DFT results

## Bi2GeTe4 in R3m, rhombohedral
r2SCAN+rVV10 results
shear modulus μ: 21 GPa
elastic modulus (E): 51 GPa

## Cu8Ag in I4/mmm, tetragonal
DFT (r2SCAN) results
shear modulus μ: 53 GPa
elastic modulus (E): 142 GPa

## Cu3InO6 in Cmmm
DFT (r2SCAN) results
shear modulus μ: 76 GPa
elastic modulus (E): 201 GPa

## LaCu4Ag in Cmmm, orthorhombic
DFT (r2SCAN) results
shear modulus μ: 31 GPa
elastic modulus (E): 83 GPa

## SnGe7 in P-43m, cubic
r2SCAN+rVV10 results
shear modulus μ: 48 GPa
elastic modulus (E): 116 GPa

## Dy5Se4 in R-3m, rhombohedral
r2SCAN+rVV10 results
shear modulus μ: 36 GPa
elastic modulus (E): 93 GPa

## In2BiSe in I41/amd
r2SCAN+rVV10 results
shear modulus μ: 25 GPa
elastic modulus (E): 65 GPa

## ScZr5N4 in C2/m, monoclinic
DFT-PBEsol results
shear modulus μ: 93 GPa
elastic modulus (E): 238 GPa

## Pu2Ni2In in P4/mbm, tetragonal
DFT (r2SCAN) results
shear modulus μ: 36 GPa
elastic modulus (E): 96 GPa

## La3NiGa in C2/m, monoclinic
DFT (r2SCAN) results
shear modulus μ: 13 GPa
elastic modulus (E): 36 GPa

## CaY15Pt16P16 in Fmm2, orthorhombic
DFT (r2SCAN) results
shear modulus μ: 53 GPa
elastic modulus (E): 140 GPa

## MgAl10O16 in Cm, monoclinic
DFT (r2SCAN) results
shear modulus μ: 115 GPa
elastic modulus (E): 293 GPa

## BaSr4Au2O8 in I4/mmm, tetragonal
DFT (r2SCAN) results
shear modulus μ: 38 GPa
elastic modulus (E): 102 GPa

## Fe8(AsO4)(PO4)7 in P1, triclinic
r2SCAN+U results
shear modulus μ: 13 GPa
elastic modulus (E): 24 GPa

## TlPt2Se3 in P-3m1, trigonal
r2SCAN+rVV10 results
shear modulus μ: 24 GPa
elastic modulus (E): 60 GPa

## TaZn3 in Pm-3m, cubic
DFT (r2SCAN) results
shear modulus μ: 83 GPa
elastic modulus (E): 210 GPa

## Zr2Ir3In2 in R-3m, rhombohedral
DFT (r2SCAN) results
shear modulus μ: 55 GPa
elastic modulus (E): 149 GPa

## Zn2Mn2Nb2O9 in P-3c1, trigonal
DFT (r2SCAN) results
shear modulus μ: 48 GPa
elastic modulus (E): 132 GPa

## cubic zirconium molybdate in P213, cubic
DFT (r2SCAN) results
shear modulus μ: 30 GPa
elastic modulus (E): 82 GPa

## Sc3Co7B2 in R-3m, rhombohedral
DFT (r2SCAN) results
shear modulus μ: 69 GPa
elastic modulus (E): 182 GPa

## PrCuGe2 in Cmcm
DFT (r2SCAN) results
shear modulus μ: 46 GPa
elastic modulus (E): 119 GPa

## lithium tungstate(IV)
DFT (r2SCAN) results
shear modulus μ: 31 GPa
elastic modulus (E): 82 GPa

## Ra2Sc2O5 in Pbam, orthorhombic
DFT (r2SCAN) results
shear modulus μ: 54 GPa
elastic modulus (E): 139 GPa

## Pd2Au3In3 in P-62m, hexagonal
r2SCAN+rVV10 results
shear modulus μ: 40 GPa
elastic modulus (E): 108 GPa

## Y4Mo4O11 in Pbam, orthorhombic
DFT (r2SCAN) results
shear modulus μ: 76 GPa
elastic modulus (E): 200 GPa

## ThFe5Al7 in Imm2
DFT (r2SCAN) results
shear modulus μ: 86 GPa
elastic modulus (E): 209 GPa

## PbS3 in P21/m
r2SCAN+rVV10 results
shear modulus μ: 13 GPa
elastic modulus (E): 31 GPa

## Li7W5O16 in P1, triclinic
r2SCAN+U+rVV10 results
shear modulus μ: 57 GPa
elastic modulus (E): 143 GPa

## RhPt7 in Fm-3m, cubic
DFT (r2SCAN) results
shear modulus μ: 75 GPa
elastic modulus (E): 206 GPa

## PdCrTe4 in P2/m, monoclinic
DFT (r2SCAN) results
shear modulus μ: 12 GPa
elastic modulus (E): 32 GPa

## SmMgPt in P-62m, hexagonal
DFT (r2SCAN) results
shear modulus μ: 24 GPa
elastic modulus (E): 66 GPa

## CsCl-type RuSi in Pm-3m
DFT-PBEsol results
shear modulus μ: 122 GPa
elastic modulus (E): 320 GPa